First-principles data

DFT-PBEsol gives the band of the bend of OH bonded to Si (mixed with the Si-O stretch of OH bonded to Si; motion of the slab's own bonds; the 3rd highest in wavenumber of 3 such; one mode per cell) at the reacting site before the step Mg-O-H* + HfCl4 → Mg-O-HfCl3* + HCl (earlier: MgCp2 binds at O-H and loses Cp as CpH, then H2O replaces the grafted group's Cp with OH, releasing CpH) on low-cristobalite SiO2(101) (single-silanol coverage: 4.9 nm⁻²) (1.6 nm² cell) (remark: not checked against measurements; other bonds also changed, which the equation doesn't show; rough, from few k-points) an integrated IR absorption intensity per cell, summed over both in-plane polarisations of 80 km/mol.
rev-vdW-DF2 predicts that the band of the bend of OH bonded to two Hf (mixed with the rock of CH3 bonded to Si; the lower in wavenumber of 2 such; 2 modes per cell) at the reacting site after the step O-H* + SiMe3(NMe2) → O-SiMe3* + HNMe2 on a-HfO2 terminated by OH at an areal density of 6.7 nm⁻² (1.2 nm² cell) (remark: not checked against measurements; one small patch, and a learned potential made the glass; the product may have lower forms) has an absolute IR intensity A per cell (E-field perpendicular to the surface) of 20 km/mol.
r²SCAN+rVV10 gives the band of the antisymmetric C-H stretch of CH3 bonded to N (the higher in wavenumber of 2 such; 3 modes per cell) at the reacting site after the step O-H* + Hf(NMe2)4 → O-Hf(NMe2)3* + HNMe2 on β-Si3N4(0001) with OH and NH coverages of 6.0 and 6.0 nm⁻² (1.5 nm² cell) (remark: not checked against measurements; the product may have lower forms) an absolute IR intensity A per cell (E-field perpendicular to the surface) of 1.2 km/mol.
DFT-PBEsol predicts that the band of the symmetric Si-O stretch of O bonded to Ga and Si (mixed with the Ga-O stretch of O bonded to Ga and Si; one mode per cell) at the reacting site after the step O-H* + O-SiH2(NHtBu)* → (O)2SiH2* + tBuNH2 (earlier: SiH2(NHtBu)2 binds at O-H and loses NHtBu as tBuNH2) on a-InGaZnO4 terminated by OH at an areal density of 6.9 nm⁻² (1.2 nm² cell) (remark: not checked against measurements; one small patch, and a learned potential made the glass; the product may have lower forms; rough, from few k-points) has an integrated IR absorption intensity per cell, summed over both in-plane polarisations of 21 km/mol.
DFT-PBEsol predicts that the band of the bend of CH bonded to two C (the 6th highest in wavenumber of 7 such; one mode per cell) at the reacting site after the step Si-H* + CoCp2 → Si-C5H5* + CoH(C5H5) on H-saturated Si(100)-2×1 (two H per dimer, one on each Si) (1.2 nm² cell) (remark: not checked against measurements; the product may have lower forms; rough, from few k-points) has an integrated IR absorption intensity per cell, summed over both in-plane polarisations of 7.6 km/mol.
rev-vdW-DF2 gives the band of the up-and-down vibration of H bonded to three Rh (one mode per cell) at the reacting site after the step N2H4 → NHNH2* + H* (N2H4 dissociates at a bond to H) on bare Rh(111) (1.0 nm² cell) (remark: not checked against measurements; the product may have lower forms) an absolute IR intensity A per cell (E-field perpendicular to the surface) of 0.1 km/mol.
r²SCAN+rVV10 predicts that the band of the W-F stretch of F bonded to W (one mode per cell) at the reacting site after the step WF6 → WF5* + F* on Ru(0001), with a quarter layer of O in hcp hollows (2×2) (1.0 nm² cell) (remark: not checked against measurements; the product may have lower forms) has an absolute IR intensity A per cell (E-field perpendicular to the surface) of 25 km/mol.
r²SCAN+rVV10 predicts that the band of the skeletal bend at CH bonded to two C and three Mo (the 3rd highest in wavenumber of 5 such; one mode per cell) at the reacting site after the step Pt(MeCp)Me3 → Pt(MeCp)Me2* + Me* on uncovered (110) face of molybdenum (1.1 nm² cell) (remark: not checked against measurements; other bonds also changed, which the equation doesn't show; the product may have lower forms) has an absolute IR intensity A per cell (E-field perpendicular to the surface) of 0.6 km/mol.